Calculated properties

Calculations on AgSiAsTe [I212121] with r2SCAN+rVV10 yield a magnetization M of 0.0 Bohr magnetons per atom.